{"compound": "bare monoclinic HfO2(001)", "system": "F atom (in F4Mo; bonded to Mo; F-Mo 1.86 Å) of reacted MoF6 (split into F4Mo (on Hf and O) and 2 × F (on Hf)), coverage 0.95 per nm²", "method": "r2SCAN ΔSCF on r2SCAN+rVV10 geometries", "remark": "its lab check passed, but had no case like this; the surface is metastable, as it has a lower form; other products may be lower", "F 1s binding energy (referenced to the vacuum level of the adsorbate-free surface, calibrated to one measured line) [eV]": 690.70}